First-principles data

gas-phase reaction Ta((CH3)3CN)(N(CH3)2)3 → Ta(CH3C(CH3)N)(N(CH3)2)3 + CH3 by a collision-limit estimate on PBE0-D3(BJ) with Lindemann falloff (remark: not checked against measurements) -> upper bound on the rate constant as log10(k/s⁻¹), 300 °C, 100 Pa N2 -6.1
antipolar orthorhombic ZrO2 (Pbca) with 12.5 cat.% Gd, 6.25 cat.% Ce and charge-compensating oxygen vacancies (3.12% of O sites), fully relaxed, single Zr26Gd4Ce2O62 SQS by r²SCAN+rVV10 (remark: not checked against measurements; the antipolar phase is strongly distorted) -> pseudocubic short-axis length 5.126 Å, intermediate edge length of the pseudocubic cell 5.180 Å, longest pseudocubic axis 5.262 Å
the gas-phase dissociation Sb(NMe2)2⁺ → Sb(NMe2)⁺ + NMe2 by ωB97M-V//ωB97X-D3(BJ) (remark: not checked against measurements) -> dissociation energy at 0 K 2.85 eV
amorphous-phase GaF3, reaction Ga* + 3 F* + 2 SiCl4(g) → Ga vacancy + GaFCl2(g) + 2 SiFCl3(g) at a top Ga atom (originally bonded to 5 F), 1.39 nm² supercell by rev-vdW-DF2//r²SCAN+rVV10 (remark: r2SCAN+rVV10 missed its lab check on which materials etch; one site of one small amorphous model) -> ΔE_rxn per atom removed (overall reaction) 0.73 eV
anatase-type TiO2, pseudomorphic (112) layer, biaxial strain ε∥ = +3%, C2/c, indexed on the ideal anatase cell with b ≥ a by DFT (LDA) (remark: the same calculation in r2SCAN+rVV10 missed its lab check; r2SCAN+rVV10 missed a lab check of how strain shifts anatase's soft mode) -> soft TO mode frequency for E ∥ a 228 cm-1, wavenumber of the soft transverse optical phonon polarised along b 228 cm-1, soft TO mode frequency for E ∥ c 329 cm-1, proportion of the ionic dielectric response along a arising from the soft phonon 0.47, soft-mode dielectric strength normalised to the sum over all polar phonons (E ∥ b) 0.47, fractional soft-mode contribution to ε_ion along c 0.92
clean Cu(111), surface Cu atom (bonded to 9 Cu, and to Al of the adsorbate; level with the adsorbate-free surface's top heavy atom; one of 2 alike) beside intact adsorbed AlHMe2, adsorbed at a surface density of 1.14 × 10¹⁴ per cm² by r²SCAN+rVV10 -> minimum bond distance r_min(Cu–Cu) 2.49 Å, maximum Cu–Cu bond length 2.55 Å, Cu(surface)-Al(adsorbate) bond distance 2.66 Å
bare, unpassivated (-111) surface of the monoclinic polymorph of HfO2, surface Hf atom (bonded to 6 O, and to O of the adsorbate; 1.4 Å below the adsorbate-free surface's top heavy atom; one of 2 alike) beside reacted acetic acid (split into C2H3O2 (on Hf) and H (on O)), adsorbed at a surface density of 0.76 × 10¹⁴ per cm² by PBEsol ΔSCF on r²SCAN+rVV10 geometries (remark: its lab check passed, but had no case like this; other products may be lower; less sure for a transition metal in a compound) -> Hf 4f7/2 CLS relative to the substrate component -0.02 eV
gaseous InCl3(NMe3), name: trichloro(trimethylamine)indium by binary-encounter-Bethe (BEB) theory on Hartree-Fock orbitals with an ωB97M-V threshold (remark: not checked against measurements) -> Maxwellian EII rate coefficient at kT_e = 2 eV 4e-16 m³/s, Maxwellian EII rate coefficient at kT_e = 3 eV 3.8e-15 m³/s, Maxwellian EII rate coefficient at kT_e = 5 eV 2.7e-14 m³/s, Maxwellian EII rate coefficient at kT_e = 10 eV 1.5e-13 m³/s